Calculated properties

Q: What does DFT (PBEsol) give for Nb2CN(11-20) in R-3m, no. 166 (6.3-Å-thick slab)?
A: The electronic DOS in a window of about ±0.2 eV centered on the Fermi energy is 0.561 states/eV per atom.

Task: estimate the DFT (PBE) result for the point defect Sn_Mg in fcc Mg (1 in every 27 substituted) (remark: doubtful: the k-mesh, or the interpolation on it, may be too coarse).
Answer: electronic DOS in a window of about ±0.4 eV centered on the Fermi energy 0.372 states/eV per atom